{"formula": "Sm2Co5Ga2", "sg": "R-3m", "case": "(0001) surface, ending in Co over Sm", "xc": "r²SCAN", "work function [eV]": 2.9}
{"formula": "2H-tungsten disulfide", "sg": "P63/mmc", "case": "Nb incorporated on the W sublattice neighboring the W vacancy", "xc": "r²SCAN", "remark": "Nb_W–v_W(-3) may not be converged", "transition level above valence band (-2/-3) [eV]": 1.05}